| compound | symmetry | functional | remark | magnetic moment [μB per atom] |
|---|---|---|---|---|
| orthorhombic NiCrRhO4 | Imma, #74 | r2SCAN+U | - | 0.14 |
| orthorhombic NaLaAu2As2 | Pnnm, #58 | r2SCAN+rVV10 | - | 0.00 |
| orthorhombic MgPtSn2 | Cmce, #64 | r2SCAN | - | 0.00 |
| La2PdIrO6 | P21/c | r2SCAN | - | 0.00 |
| monoclinic Hg2Mn3O8 | C2/m, #12 | r2SCAN+U | - | 0.00 |
| monoclinic InTa2N2 | P21/c, #14 | r2SCAN | - | 0.00 |
| monoclinic PdGeAs2 | Cc, #9 | r2SCAN+rVV10 | - | 0.00 |
| rhombohedral Mo5N4 | R3m, #160 | r2SCAN | - | 0.00 |
| orthorhombic Ti2Zn3Si | Pmc21, #26 | r2SCAN | - | 0.00 |
| CuPtSe2 | Pmmm | r2SCAN+rVV10 | - | 0.00 |
| monoclinic VAs2 | C2/m, #12 | r2SCAN+rVV10 | - | 0.00 |
| tetragonal Ba3Fe4Zn2As4P2 | I-4m2, #119 | r2SCAN | - | 0.00 |
| monoclinic Mg3Sb2As4 | Cm, #8 | r2SCAN+rVV10 | - | 0.00 |
| rhombohedral In5Si2 | R-3m, #166 | r2SCAN | - | 0.00 |
| triclinic Cs5Ge2TeS6 | P-1, #2 | r2SCAN | - | 0.00 |
| Fe7Te2I10 | C2/m | r2SCAN+U+rVV10 | the magnetic order is undecided | 0.21 |
| orthorhombic SrVF4 | Cmc21, #36 | r2SCAN+U | - | 0.00 |
| triclinic Nb4VO12 | P1, #1 | r2SCAN+U | the magnetic order is undecided | 0.06 |
| monoclinic Ca3Y2Sb4 | Pc, #7 | r2SCAN | - | 0.00 |
| Y2Pt3Si | Pmc21 | r2SCAN | - | 0.00 |
| Nb4Mn2Be5Si | Amm2 | r2SCAN | - | 0.00 |
| Mg5SeS4 | I4/mmm | r2SCAN | - | 0.00 |
| hexagonal Zr3Mo2Co2Si2 | P-6m2, #187 | r2SCAN | the magnetic order is undecided | 0.40 |
| Ag2NbO3 | P4/mmm | r2SCAN | - | 0.00 |